Calculated properties

[DFT-PBEsol] orthorhombic Na2TaNbO6 [Imm2]: mean electron effective mass = 0.44 electron masses
[DFT-PBEsol] monoclinic Zn4Mg2Se4TeS [Cm]: bulk modulus = 56 GPa
[vdW-DF3-opt2] Y2AuPd [Fm-3m]: formation energy = -0.90 eV per atom
[HSE12s] SrTiNb2O8 [C2/m], on the lattice of SrGeNb2O8: calculated band gap = 4.82 eV
[DFT (r2SCAN)] tetragonal LaSi2Al2 [I4/mmm], in the unit cell of LaGa2Al2: density of states within about 0.2 eV of the Fermi level = 0.502 states/eV per atom, Drude plasma energy (mean over directions) = 5.205 eV, Drude plasma energy (in the basal plane) = 4.810 eV, Drude plasma energy (along c) = 5.916 eV, resistivity times mean free path, ρλ (mean over directions) = 12.57 10⁻¹⁶ Ω m², resistivity times mean free path, ρλ (in the basal plane) = 14.63 10⁻¹⁶ Ω m²
[SOGGA] hexagonal PtCdAg2 [P-6m2]: density of states within about 0.2 eV of the Fermi level = 0.365 states/eV per atom, mean Fermi velocity = 8.709 10⁵ m/s, Drude plasma energy (mean over directions) = 6.743 eV, Drude plasma energy (in the basal plane) = 7.330 eV, Drude plasma energy (along c) = 5.380 eV, resistivity times mean free path, ρλ (mean over directions) = 9.929 10⁻¹⁶ Ω m²
[SevenNet-0 (machine-learned potential)] rhombohedral MoTa2VC3 [R3m]: volume = 11.7 Å³ per atom
[PBEsol0+SOC] rhombohedral Pb3SnS4 [R-3m], under 2 GPa pressure (remark: doubtful: the k-mesh, or the interpolation on it, may be too coarse): calculated smallest direct gap = 0.499 eV
[vdW-DF2] tetragonal HfZrV2Ge2 [P4mm]: volume = 17.8 Å³ per atom
[DFT-PBEsol] monoclinic K2In2As2O [C2/m] (remark: doubtful): static dielectric constant = 15.8
[EAM (force field)] Ta2W4Mo [R-3m], -0.8% uniaxial strain along [0001]: volume = 16.3 Å³ per atom
[hybrid DFT (HSE06)] tetragonal VMnAs [P4/nmm]: density of states within about 0.4 eV of the Fermi level = 0.372 states/eV per atom, largest spin moment on one atom = 4.208 μB
[MACE-MPA-0 (machine-learned potential)] tetragonal Cu2GaBS4 [I-42m]: formation energy = -0.43 eV per atom
[r2SCAN+D3(BJ)] K2HfTeO6 [Fm-3m], -2.4% uniaxial strain along [001]: volume = 12.5 Å³ per atom
[PET-OMAD-S+D3(BJ) (machine-learned potential)] InAl3Ga2N6 [Cm], -3% biaxial strain in the (001) plane: volume = 10.8 Å³ per atom
[DFT (LDA)] trigonal CsNaSeF6 [P312], under biaxial strain of +1% in the (0001) plane: energy relative to the unstrained cell = 0.467 meV/atom, mean in-plane stress, positive in tension = 0.396 GPa
[r2SCAN+D3(BJ)] tetragonal Ca2Pb3Bi2O2 [P-4m2] (remark: doubtful: it includes the strain energy of another functional's geometry): formation energy = -1.07 eV per atom
[PET-OMAD-S (machine-learned potential)] SrAl2Te4 [P4/nbm], -2% biaxial strain in the (110) plane: volume = 31.0 Å³ per atom
[RPA@r2SCAN] tetragonal MoZn2Ga [P4/mmm]: formation energy = -0.07 eV per atom
[TM] orthorhombic WMoRu3Ir3 [Amm2]: formation energy = -0.27 eV per atom
[hybrid DFT (HSE06)] Ga7As6Sb [R3m], on the lattice of In7As6Sb: calculated band gap = 0.00 eV
[SOGGA] ZnAu2Al [P63/mmc]: volume = 16.6 Å³ per atom
[evGW@r2SCAN] trigonal Ba2H3Br [P-3m1], [11-20], [1-100] shear strain component = +4.5%: calculated smallest direct gap = 4.843 eV
[PET-OMAD-S (machine-learned potential)] tetragonal CsKS [P4_2/mmc] (remark: without LO-TO splitting): highest zone-center phonon frequency = 173 cm⁻¹